Calculated properties

crystal & symmetry & theory & remark & net magnetic moment [μB/atom] & lab value \\
\hline
NH4IO4 & I41/a & r2SCAN+D4 & - & 0.00 & - \\
Gd$_4$Zr$_3$O$_{12}$ & P$\bar{1}$ & r²SCAN & - & 0.00 & - \\
TaNiPt & Ama2 & r²SCAN & - & 0.00 & - \\
CsCl-type TiZn & - & r²SCAN & - & 0.00 & - \\
KFeO$_2$ & I$\bar{4}$2d & r2SCAN+U+rVV10 & - & 0.00 & - \\
K$_3$Tl$_3$Cr$_2$Se$_6$ & P$\bar{6}$2m & PBE & - & 0.00 & - \\
Li$_3$Fe$_6$O$_{10}$ & P1 & r2SCAN+U & - & 1.11 & - \\
MnNbO$_4$ & I4$_1$md & PBE & - & 0.00 & - \\
Ag$_3$AsSe$_3$ & R3c & PBE & - & 0.00 & - \\
Cr3O8 & P-3 & r2SCAN+U & the magnetic order is undecided & 0.18 & - \\
CaMn$_4$O$_5$ & I$\bar{4}$ & r2SCAN+U & - & 0.00 & - \\
EuIrAs & I4$_1$md & r²SCAN & - & 0.00 & - \\
Cs$_2$LiAcCl$_6$ & Fm$\bar{3}$m & r2SCAN+rVV10 & - & 0.00 & - \\
VCo$_2$B$_6$ & P6/mmm & r²SCAN & - & 0.00 & - \\
C15 NpFe$_2$ & Fd$\bar{3}$m & r²SCAN & - & 0.02 & saturation moment per atom 0.867 μB (cubic Laves phase (MgCu2 type), magnetization) \\
CsFeO & I4/mmm & r2SCAN+U & - & 0.00 & - \\